Computed values

r2SCAN+U run on LiBaV2Si4O12 (#12) finished: largest atomic moment = 1.84 μB, magnetisation = 0.00 T, lead of parallel spins over the best other order = -15 meV per magnetic atom
r2SCAN+rVV10 run on CuSbTe2 (copper antimony ditelluride) (#62) finished: formation energy = -0.08 eV per atom
r2SCAN run on HgAsP (#24), (011) slab finished: surface energy = 0.55 J/m²
r2SCAN run on VTc (#221) finished: formation energy = -0.45 eV per atom
r2SCAN run on MgNb2O6 (magnesium metaniobate) (#136) finished: density = 4.96 g/cm³, energy above competing phases = 36 meV/atom, cohesive energy = 6.45 eV/atom [measured: MgNb2O6 (columbite, Pbcn): density 5.04 g/cm³]
r2SCAN with the gap of HSE06, with independent particles run on Rb4Ge2Sb2OS7Br2 (#1), gap: HSE06, wavelength: 193, period: 100, width: 30, height: 150 finished: film's refractive index n at 193 nm = 2.04, film's extinction coefficient k at 193 nm = 1.23
r2SCAN run on ScV2MoC3H (#12) finished: net magnetic moment = 0.00 μB per atom
r2SCANh run on Rh2MoO6 (P42/mnm) finished: formation energy = -1.44 eV per atom